Calculated properties

Pca2₁ HfO2 with 6.25% Ho on cation sites, compensated by vacancies on 1.56% of O sites (stress-free, one quasi-random Hf30Ho2O63 cell, single domain, axis 1 the long one and 3 along the polarization as counted from fluorite) was studied in LDA (remark: not checked against measurements), where its piezoelectric coefficient e33 equals -1.40 C/m², its piezoelectric coefficient e31 equals -1.03 C/m², its piezoelectric coefficient e32 equals -1.31 C/m², its piezoelectric coefficient e15 equals -0.11 C/m² and its piezoelectric coefficient e24 equals 0.69 C/m².

Within r2SCAN, Sr,W-codoped polar orthorhombic ZrO2 (Pca2₁) with 6.25% Sr and 6.25% W on the cation sites (stress-free, one quasi-random Zr28Sr2W2O64 cell, single domain, axis 1 the long one and 3 along the polarization as counted from fluorite) (remark: not checked against measurements) is found to have a piezoelectric coefficient e33 of -2.66 C/m², a piezoelectric coefficient e31 of -4.20 C/m², a piezoelectric coefficient e32 of -2.79 C/m², a piezoelectric coefficient e15 of -0.51 C/m² and a piezoelectric coefficient e24 of 0.64 C/m².